DFT results

Task: estimate the PBE0 result for Sr₂ZrTiO₆ (space group C2/m, no. 12) (ε_biax = -0.8% in the (001) plane).
Answer: theoretical smallest direct gap 5.014 eV

Q: What does TASK give for wurtzite CdSe (space group P63mc)?
A: The theoretical smallest direct gap is 2.090 eV.
When CdSe (P63mc) is measured, the band gap is 1.8 eV (295 K).

Task: estimate the LMBJ result for 3R-WS2 (space group R3m) (at 3 GPa).
Answer: theoretical smallest direct gap 2.041 eV
As measured, WS2 (3R, R3m) at ambient pressure has a smallest direct gap of 2.06 eV (77 K, A exciton transition energy, exciton binding not added).

Task: estimate the evGW0@PBEsol result for RbCl₂ (space group I4/mmm, no. 139).
Answer: theoretical smallest direct gap 6.447 eV